Task: estimate the HSE06 result for the wurtzite manganese(II) selenide (10-10) surface (10.8 Å film) (remark: not the ground state).
Answer: ionization potential 5.42 eV

Q: What does r2SCAN give for the monoclinic Ge1 Hg1 Se1 (100) surface (space group P21/m) (7.9 Å film) (remark: doubtful: this method may have relaxed the cell to another structure than the given one)?
A: The ionization potential is 4.71 eV.